First-principles data

CHGNet 0.3.0 (machine-learned potential) predicts that an isolated sheet of ZnO has a maximum phonon frequency at Γ (simulation cell) of 534.6 cm^-1. PBEsol gives ZrO2 [Ccce] (on the lattice of TiO2) a maximum phonon frequency at Γ (simulation cell) of 832.4 cm^-1. MACE-MPA-0+D3(BJ) (machine-learned potential) gives LuTaO4 [Imm2] a maximum phonon frequency at Γ (simulation cell) of 853.8 cm^-1 and a total-energy difference E − E(ordered Cmmm) of 31.75 meV atom⁻¹. PBEsol predicts that ZnCoTe₂ [P4̄m2] (-1.5% (001) biaxial strain) has a maximum phonon frequency at Γ (simulation cell) of 245.3 cm^-1, a highest spin moment of any atom of 1.561 μ_B, an energy relative to the unstrained structure of 2.157 meV atom⁻¹ and a mean biaxial stress (tension positive) of -0.910 GPa. SevenNet-0 (machine-learned potential) gives ZrCoAs [P-42m] a maximum phonon frequency at Γ (simulation cell) of 235.8 cm^-1 and a total-energy difference E − E(ordered F4̄3m) of 279.0 meV atom⁻¹. r2SCAN predicts that FeS [I-4m2] (remark: doubtful: it relaxed to a cell whose proportions differ from the given one's by over 8%) has a maximum phonon frequency at Γ (simulation cell) of 326.3 cm^-1 and a highest spin moment of any atom of 3.126 μ_B. Measurements on FeS (hexagonal) find an ordered moment of 4 μB (for Fe, neutron diffraction). SevenNet-l3i5+D3(BJ) (machine-learned potential) predicts that Ga₂TeSe [P6̄m2] (P6̄m2 ordering, 5% unlike pairs) has a maximum phonon frequency at Γ (simulation cell) of 266.7 cm^-1 and a total energy with respect to the P6̄m2 configuration with 30% unlike-atom pairs of -5.660 meV atom⁻¹. PBEsol predicts that TiO2 [Fd-3m] has a maximum phonon frequency at Γ (simulation cell) of 997.3 cm^-1. PET-OMat-S (machine-learned potential) predicts that β-Co has a maximum phonon frequency at Γ (simulation cell) of 239.5 cm^-1. PET-OMat-S (machine-learned potential) gives AuAgSb [P4/nmm] a maximum phonon frequency at Γ (simulation cell) of 126.7 cm^-1. PET-OMat-S (machine-learned potential) predicts that Pb₃SnSSe₂Te [Fmm2] has a maximum phonon frequency at Γ (simulation cell) of 177.1 cm^-1 and a total-energy difference E − E(ordered Pmmm) of 3.189 meV atom⁻¹. rVV10 gives CdCl₂ [R3̄m] a maximum phonon frequency at Γ (simulation cell) of 228.4 cm^-1. SevenNet-0 (machine-learned potential) gives NaBaHfBiO6 [P4/nmm] a maximum phonon frequency at Γ (simulation cell) of 753.7 cm^-1 and a total-energy difference E − E(ordered F4̄3m) of -1.392 meV atom⁻¹. SevenNet-l3i5 (machine-learned potential) gives LiAu2 [Cmmm] a maximum phonon frequency at Γ (simulation cell) of 410.9 cm^-1. PBE gives MnSe [R3̄m] (at the lattice parameters of MnS) a maximum phonon frequency at Γ (simulation cell) of 217.3 cm^-1 and a highest spin moment of any atom of 3.893 μ_B. PET-OMat-S (machine-learned potential) gives Fe [I4/mmm] (-1.2% biaxial strain in the (110) plane) (remark: doubtful) a maximum phonon frequency at Γ (simulation cell) of 281.5 cm^-1, an energy relative to the unstrained structure of 1.770 meV atom⁻¹ and a mean biaxial stress (tension positive) of -2.568 GPa. PBE gives MnTe [R3̄m] a maximum phonon frequency at Γ (simulation cell) of 154.4 cm^-1 and a highest spin moment of any atom of 4.096 μ_B. Experiment gives MnTe (NiAs type, P63/mmc) an ordered moment of 5 μB (for Mn). PBEsol predicts that SbNbO₄ [Pnna] has a maximum phonon frequency at Γ (simulation cell) of 891.3 cm^-1. PBE predicts that an isolated sheet of CdO (+2.4% in-plane biaxial strain) has a maximum phonon frequency at Γ (simulation cell) of 395.6 cm^-1, an energy relative to the unstrained structure of 20.19 meV atom⁻¹ and a mean in-plane 2D stress (positive = tensile) of 2.715 N/m. PET-OMat-S (machine-learned potential) gives Ti4Si3Ge [C2/m] a maximum phonon frequency at Γ (simulation cell) of 363.9 cm^-1 and a total-energy difference E − E(ordered Fmmm) of -4.720 meV atom⁻¹. LDA predicts that SnO [Fm3̄m] has a maximum phonon frequency at Γ (simulation cell) of 312.7 cm^-1. SevenNet-l3i5 (machine-learned potential) predicts that WSiC₂ [P3m1] (P3m1 ordering, 38% unlike pairs) has a maximum phonon frequency at Γ (simulation cell) of 864.3 cm^-1 and a total-energy difference E − E(ordered P63mc) of -20.87 meV atom⁻¹. PET-MAD-S 1.6 (machine-learned potential) gives Hg2Sb2Te5 [P3m1] (P3m1 order with 29% unlike pairs) a maximum phonon frequency at Γ (simulation cell) of 156.8 cm^-1 and a total energy with respect to the P3̄m1 configuration with 29% unlike-atom pairs of 34.90 meV atom⁻¹. rigid-ion Morse (force field) predicts that TiSiO4 [P4122] has a maximum phonon frequency at Γ (simulation cell) of 1058 cm^-1 and a total-energy difference E − E(ordered F4̄3m) of 13.17 meV atom⁻¹. EAM (force field) gives face-centered cubic Cu a maximum phonon frequency at Γ (simulation cell) of 278.2 cm^-1. PBE predicts that rhombohedral Bi [R3̄m] has a maximum phonon frequency at Γ (simulation cell) of 101.0 cm^-1. r2SCAN gives GaAgS₂ [Pmn2₁] (at the lattice parameters of InGaS₂) a maximum phonon frequency at Γ (simulation cell) of 442.9 cm^-1. PET-OMat-S (machine-learned potential) predicts that AgFeO2 [Cmcm] (+3% uniaxial strain along [100]) has a maximum phonon frequency at Γ (simulation cell) of 628.5 cm^-1, an energy relative to the unstrained structure of 5.627 meV atom⁻¹ and a uniaxial normal stress (compression negative) of 4.541 GPa. SevenNet-l3i5 (machine-learned potential) gives InWN2 [P63/mmc] a maximum phonon frequency at Γ (simulation cell) of 812.5 cm^-1. MACE-MPA-0 (machine-learned potential) gives FeSbO₄ [Cmmm] (uniaxial strain ∥ [010]: -1.2%) a maximum phonon frequency at Γ (simulation cell) of 661.6 cm^-1, an energy relative to the unstrained structure of 1.050 meV atom⁻¹ and a uniaxial normal stress (compression negative) of -2.436 GPa. PBE predicts that MnS [R3̄m] has a maximum phonon frequency at Γ (simulation cell) of 283.5 cm^-1 and a highest spin moment of any atom of 4.145 μ_B. In the lab, MnS (α, Fm-3m) shows an ordered moment of 5 μB (for Mn, low temperature, neutron diffraction). MACE-MPA-0 (machine-learned potential) gives MnTlF₄ [P4̄3m] a maximum phonon frequency at Γ (simulation cell) of 412.2 cm^-1.